First-principles data

compound  case  functional  remark  result
hydroxylated wz-ZnO(0001) with a bridging OH density of 5.6 nm⁻², after HF adsorption to 1.8 nm⁻²  A = 1.08 nm² per surface cell  r2SCAN+rVV10  a rebuilt layer, which a real surface needn't reach; the polar slab has an unscreened field  ⟨q_Bader⟩, added F, CN_Zn = 1 -0.80 e; d_F-Zn (avg.), added F bound to 1 Zn 1.964 Å
structurally rearranged fluorine-bearing amorphous HfO2 with 3.3 oxygen atoms per square nanometer each replaced by 2 F  A = 1.20 nm² per surface cell  r2SCAN+rVV10  a rebuilt layer, which a real surface needn't reach; one patch of a glass that a learned potential made; the slab may be too thin  ⟨q_Bader⟩, added F, CN_Hf = 1 -0.69 e; d_F-Hf (avg.), added F bound to 1 Hf 1.899 Å
Al(111) + 7.3 Br/nm² (adsorbed on the bare surface)  A = 0.83 nm² per surface cell  r2SCAN+rVV10  a rebuilt layer, which a real surface needn't reach  ⟨q_Bader⟩, added Br, CN_Al = 2 -0.83 e; d_Br-Al (avg.), added Br bound to 2 Al 2.518 Å
Cl-substituted hydroxylated hexagonal La2O3(0001) (rearranged OH termination, 0.8 OH replaced per nm²)  A = 1.20 nm² per surface cell  r2SCAN+rVV10  -  ⟨q_Bader⟩, added Cl, CN_La = 3 -0.81 e; d_Cl-La (avg.), added Cl bound to 3 La 3.162 Å
β-Si3N4(0001) (6.0 NH2 nm⁻², 6.0 NH nm⁻²) covered with 1.3 nm⁻² of adsorbed HCl  A = 1.50 nm² per surface cell  r2SCAN+rVV10  -  mean Bader charge (added Cl held by hydrogen bonds alone) -0.77 e
initially clean amorphous Al2O3 with 2.7 O atoms per nm² each replaced by 2 Cl  A = 1.11 nm² per surface cell  r2SCAN+rVV10  a rebuilt layer, which a real surface needn't reach; one patch of a glass that a learned potential made  ⟨q_Bader⟩, added Cl, CN_Al = 1 -0.82 e; d_Cl-Al (avg.), added Cl bound to 1 Al 2.116 Å
O-covered NiAl(110) at a coverage of 17.3 O atoms/nm², starting from the clean surface  A = 0.92 nm² per surface cell  r2SCAN+rVV10  a rebuilt layer, which a real surface needn't reach; r2SCAN+rVV10's magnetism here may be an artefact  ⟨q_Bader⟩, added O, CN_Al = 2 -1.68 e; d_O-Al (avg.), added O bound to 2 Al 1.653 Å
initially bare Ge(100), with buckled dimers (p(2×2)), after adsorbing 4.7 HF per nm²  1.28 nm² cell  r2SCAN+rVV10  a rebuilt layer, which a real surface needn't reach  ⟨q_Bader⟩, added H, CN_Ge = 1 -0.28 e; d_H-Ge (avg.), added H bound to 1 Ge 1.529 Å
(111) surface of cubic bixbyite In2O3, initially clean, after substitution of 2 F for each of 5.1 O atoms per nm²  A = 1.78 nm² per surface cell  r2SCAN+rVV10  a rebuilt layer, which a real surface needn't reach  ⟨q_Bader⟩, added F, CN_In = 2 -0.76 e; d_F-In (avg.), added F bound to 2 In 2.155 Å
Cu(100) + 3.9 Br/nm² (adsorbed on the bare surface)  A = 1.01 nm² per surface cell  r2SCAN+rVV10  -  ⟨q_Bader⟩, added Br, CN_Cu = 4 -0.47 e; d_Br-Cu (avg.), added Br bound to 4 Cu 2.571 Å
Mo(100) + 7.6 S/nm² (adsorbed on the bare surface)  A = 0.79 nm² per surface cell  r2SCAN+rVV10  r2SCAN+rVV10's magnetism here may be an artefact  ⟨q_Bader⟩, added S, CN_Mo = 5 -0.95 e; d_S-Mo (avg.), added S bound to 5 Mo 2.516 Å
initially bare (110)-oriented rutile TiO2 after a surface uptake of 2.6 × 10¹⁴ HBr/cm²  A = 1.15 nm² per surface cell  r2SCAN+rVV10  sensitive to the slab's thickness  ⟨q_Bader⟩, added Br, CN_Ti = 1 -0.53 e; d_Br-Ti (avg.), added Br bound to 1 Ti 2.452 Å